Simulation summary

half-Heusler TiNiSb was studied in revPBE, where its spin moment of Ti equals 0.00 μB.
CeIn3 (space group Pm-3m) was studied in SCAN, where its formation energy equals -0.58 eV/atom. Measurements on CeIn3 (Pm-3m) find a formation enthalpy of -47.88 kcal/mol (AuCu3 type, 298 K, DTA).